- CsLa2CuS4 (space group No. 63): r2SCAN+rVV10 mean electron mass 0.77 electron masses
- C8H8N6NiS2 (space group No. 14): r2SCAN+rVV10 volume 10.9 Å³ per atom
- Cr3B4 (space group No. 71): DFT-r2SCAN (remark: metallic, and in good metals electrons carry most of the heat) bulk over shear modulus 1.10, longitudinal sound speed 9.08 km/s, transverse sound speed 5.81 km/s, mean sound speed 6.39 km/s, Debye temperature 943 K, minimum lattice thermal conductivity 2.8 W/(m K)
- V4Cr2Ga3N3 (space group No. 15): DFT-r2SCAN energy of formation -0.73 eV per atom
- Ti2Ga2Al (space group No. 83): DFT-r2SCAN elastic constant (C11) 214 GPa, elastic constant (C12) 63.8 GPa, elastic constant (C13) 80.0 GPa, elastic constant (C33) 203 GPa, elastic constant (C44) 110 GPa, elastic constant (C66) 71.8 GPa
- HgMnBr5 (space group P-1): r2SCAN+U+rVV10 electron mass within layers 2.8 m_e, electron density of states mass 2.3 m_e, effective density of conduction states at 300 K 8.6e+19 per cm³, distance to the next conduction band of its spin 0.05 eV, distance to the conduction bottom of the other spin 1.70 eV, hole mass 1.8 m_e
- Mg16IrAl12 (space group No. 8): DFT-r2SCAN resistivity times mean free path along worst axis 25.4 ×10⁻¹⁶ Ω m²
- MgCu2Au2 (space group No. 12): DFT-r2SCAN mean Bader charge (Mg) 1.63 e, mean Bader charge (Cu) 0.03 e, mean Bader charge (Au) -0.84 e
- BaCoP2O7 (space group P-1): r2SCAN+U mean spins with what they induce (Co) 3 μB
- Hf9V4S (space group P63/mmc): DFT-r2SCAN mean Bader charge (Hf) 0.40 e, mean Bader charge (V) -0.46 e, mean Bader charge (S) -1.75 e
- SrNiPt2Ga4 (space group No. 166): DFT-r2SCAN electrons per atom (filled shells, Ni 3d) 8.9, band centre from the Fermi level (filled shells, Ni 3d) -1.95 eV, electrons per atom (filled shells, Pt 5d) 9.0, band centre from the Fermi level (filled shells, Pt 5d) -3.97 eV, electrons per atom (filled shells, Ga 4s) 1.2, band centre from the Fermi level (filled shells, Ga 4s) -6.87 eV
- BaNi3V2O8(OH)2 (space group No. 166): r2SCAN+U electron mass (in the ab plane) 10 m_e, electron mass (along c) 16 m_e
- Cu3TeS2 (space group No. 12): DFT-r2SCAN interband ε2 (3 eV) 3.1, interband ε2 (5 eV) 8.5
- Tl2TcI2Br4 (space group No. 12): r2SCAN+rVV10 energy above hull 0.0 meV/atom, cohesive energy 2.95 eV/atom, density 6.22 g/cm³, formation energy with spin-orbit coupling -0.658 eV/atom
- YFeSb2 (space group No. 129): DFT-r2SCAN resistivity times mean free path along worst axis 87.2 ×10⁻¹⁶ Ω m², spin polarisation of current 34 %
- NdPdSn (space group No. 62): DFT-r2SCAN states at the Fermi level 0.62 per eV per atom